Calculated properties

AgAlO2 (P63/mmc), Cd substituting for Al, 1 in 8 | GGA-PBEsol | net spin magnetization integrated over the cell: 0.996 μB | maximum site-projected spin moment: 0.099 μB
CrZr4N5 (#71), neutral Zr vacancy (site 2 of 2), periodic cell with 30 atoms | HSE | net spin magnetization integrated over the cell: 8.702 μB | maximum site-projected spin moment: 2.699 μB
ordered Ge0.125Si0.875 (#6), neutral Si vacancy (site 5 of 7), periodic cell with 32 atoms | AM05 (remark: doubtful) | net spin magnetization integrated over the cell: 0.408 μB | maximum site-projected spin moment: 0.032 μB
MnMg4O5 (#166), neutral O vacancy (site 2 of 3), periodic cell with 40 atoms | LDA (remark: doubtful: the moment doesn't fit the electron count, so bands are partly filled on this k-mesh) | net spin magnetization integrated over the cell: 18.87 μB | maximum site-projected spin moment: 4.405 μB
Zn2SSe (P-4m2), neutral Zn-on-S antisite, 32-atom cell | HSE06@PBE (remark: doubtful) | net spin magnetization integrated over the cell: 2 μB
GaAl2N3 (P3m1), neutral Li interstitial, 24-atom cell | GGA-PBEsol (remark: doubtful) | net spin magnetization integrated over the cell: 0.166 μB | maximum site-projected spin moment: 0.001 μB
ordered Ge1.5Si1.5N4 (#6), neutral Ge vacancy (site 1 of 3), periodic cell with 28 atoms | TPSS | net spin magnetization integrated over the cell: 3.999 μB | maximum site-projected spin moment: 0.685 μB
Al2ScN3 (#186), neutral N vacancy (next to 4 Al), periodic cell with 48 atoms | GGA-PBEsol (remark: doubtful) | net spin magnetization integrated over the cell: 0.188 μB | maximum site-projected spin moment: 0.010 μB
ordered Si0.5Ge0.5 (#166), neutral Ge vacancy, periodic cell with 52 atoms | AM05 | net spin magnetization integrated over the cell: 0.004 μB | maximum site-projected spin moment: 0.000 μB
ordered Mg0.5Zn0.5O (#156), Cu substitutional on Zn (site 2 of 2), site fraction 1/8 | PBE+U+D3 | net spin magnetization integrated over the cell: 1 μB | maximum site-projected spin moment: 0.570 μB
Zn2MgO3 (#156), neutral Zn vacancy (site 2 of 4), periodic cell with 36 atoms | GGA-PBEsol (remark: doubtful: the moment doesn't fit the electron count, so bands are partly filled on this k-mesh) | net spin magnetization integrated over the cell: 1.752 μB | maximum site-projected spin moment: 0.286 μB
ordered AlP0.6As0.4 (#160), Sn substitutional on As (site 1 of 2), site fraction 1/6 | WC (remark: doubtful: the moment doesn't fit the electron count, so bands are partly filled on this k-mesh) | net spin magnetization integrated over the cell: 0.543 μB | maximum site-projected spin moment: 0.077 μB
ZnCdMgO3 (#156), Li substitutional on Zn, site fraction 1/4 | PBE+U+D3(BJ) (remark: doubtful: the run may have ended in a false, metastable or unconverged electronic or spin state) | net spin magnetization integrated over the cell: 0.003 μB | maximum site-projected spin moment: 0.000 μB
Cr2O3 (R-3c), neutral Li interstitial, 40-atom cell | r²SCAN (remark: doubtful) | net spin magnetization integrated over the cell: 0.000 μB | maximum site-projected spin moment: 2.312 μB
ordered Cs0.5Rb0.5Cl0.5I0.5 (#99), neutral Rb vacancy, periodic cell with 32 atoms | r²SCAN | net spin magnetization integrated over the cell: 0.998 μB | maximum site-projected spin moment: 0.116 μB
ordered In0.5Ga0.5S0.5Se0.5 (#160), I substitutional on Se, site fraction 1/7 | LDA (remark: doubtful) | net spin magnetization integrated over the cell: 0.000 μB | maximum site-projected spin moment: 0.000 μB